Calculated properties

formula; system; functional; N-H distance (new bond in the second product) [Å]; N-H Mayer bond order (new bond in the second product); Hirshfeld charge on the N in the second product [e]
gas-phase abstraction Co(tmeda)Cl2 + NH2 → Co(CH3N(CH2)CH2CH2N(CH3)CH3)Cl2 + NH3; tmeda: tetramethylethylenediamine; ωB97X-D3(BJ); 1.01; 1.00; -0.33